DFT results

compound & symmetry & case & method & result \\
\hline
CsHgTlCl6 & P312 & - & BLYP & second-order elastic constant C$_{33}$ 10.32 GPa; second-order elastic constant C$_{44}$ 3.86 GPa; polycrystalline Poisson's ratio ν (Hill average) 0.355; aggregate compressional wave velocity V$_P$ 2.115 km/s; transverse sound velocity v$_t$ of the polycrystalline aggregate 1.004 km/s; Θ$_D$ (elastic) 98.87 K \\
tetragonal Mo$_3$Pt$_{12}$Al & P4/mmm & on the lattice of Cr3Pt12Al & hybrid DFT (HSE06) & N(E) within ~0.4 eV of E$_F$ 0.473 states/eV per atom; DOS spin polarization near E$_F$ 53.42 %; largest atomic spin magnetic moment 1.863 Bohr magnetons \\
trigonal SrRh$_2$O$_6$ & P$\bar{3}$1m & - & DFT (r2SCAN) & N(E) within ~0.2 eV of E$_F$ 0.486 states/eV per atom; DOS spin polarization near E$_F$ -91.11 %; largest atomic spin magnetic moment 0.919 Bohr magnetons \\
CdSn2O2I2 & C2/m & - & DFT (LDA) & electron effective mass m* 0.31 mₑ \\